(110)-oriented MnCo3Ga4 surface (P4/mmm, No. 123), film 7.9 angstroms in thickness
functional: GGA-PBEsol
magnetic moment: 0.41 μB/atom

TaVGe (P-62m, No. 189)
functional: LDA (VWN)
magnetic moment: 0.29 μB/atom

Hf2FeCu (P4/mmm)
functional: GGA-PBEsol
magnetic moment: 0.03 μB/atom

Nb3TaCo4Si4 (Pmm2, No. 25)
functional: GGA-PBEsol
magnetic moment: 0.07 μB/atom

(010)-oriented Mn2Co3Al surface (Cmmm, No. 65), film 5.9 angstroms in thickness
functional: optB88-vdW
magnetic moment: 1.34 μB/atom

(11-20)-oriented MgY2CoO6 surface (R-3, No. 148), film 10.8 angstroms in thickness
functional: HSE
magnetic moment: 0.20 μB/atom

Fe10CoNi (P-1, No. 2)
functional: TM
magnetic moment: 2.37 μB/atom

(0001)-oriented TaCo3 surface (P6_3/mmc, No. 194), film 6.2 angstroms in thickness
functional: r²SCAN
magnetic moment: 0.63 μB/atom

EuFe2Si2 (I4/mmm), (101) surface, 7.3 Å film
functional: GGA-PBEsol
magnetic moment: 1.87 μB/atom

Ru4FeGa5 (P4/mmm), (110) surface, 4.2 Å film
functional: r²SCAN
magnetic moment: 0.75 μB/atom

manganese disulfide (R-3m, No. 166), two-dimensional structure, 4-layer slab
functional: vdW-DF2
magnetic moment: 0.98 μB/atom

(100)-oriented Ca2CuFeO3S surface (P4/nmm, No. 129), film 5.6 angstroms in thickness
functional: HISS
remark: doubtful: the run may have ended in a false, metastable or unconverged electronic or spin state
magnetic moment: 0.56 μB/atom

TiVO4 (P21/m), (010) surface, 11.0 Å film
functional: LDA+U
magnetic moment: 0.17 μB/atom

Co2PtCu2 (Immm, No. 71)
functional: r²SCAN
magnetic moment: 0.79 μB/atom

MgNbCo2, (110) thin film, about 11 Å thick, with indium in place of the outermost magnesium
functional: HSE
magnetic moment: 0.48 μB/atom

(010)-oriented HfCo6Zn5 surface (Cmmm, No. 65), film 6.1 angstroms in thickness
functional: GGA-PBEsol
magnetic moment: 0.30 μB/atom

RbMoPO5Cl (P4/nmm), (100) surface, 12.9 Å film
functional: r²SCAN
magnetic moment: 0.11 μB/atom

(10-10)-oriented Mg2Co3Ga surface (P6_3/mmc, No. 194), film 12.6 angstroms in thickness
functional: HSE
magnetic moment: 0.92 μB/atom

Rh4Ni3Sn (I4/mmm)
functional: GGA-PBEsol
remark: doubtful
magnetic moment: 0.18 μB/atom

Ba2FeBiO6 (Fm-3m)
functional: r²SCAN
remark: not the ground state
magnetic moment: 0.30 μB/atom

(11-20)-oriented Eu2O2S surface (P-3m1, No. 164), film 3.8 angstroms in thickness
functional: GGA-PBEsol
magnetic moment: 2.40 μB/atom

GdLuO3 (Pnma, No. 62)
functional: r²SCAN
magnetic moment: 1.40 μB/atom

RhSe2O8 (C2/m, No. 12)
functional: r2SCAN-L
magnetic moment: 0.09 μB/atom

(110)-oriented TiAu3Zn2 surface (P4/mmm, No. 123), film 8.6 angstroms in thickness
functional: GGA-PBEsol
magnetic moment: 0.15 μB/atom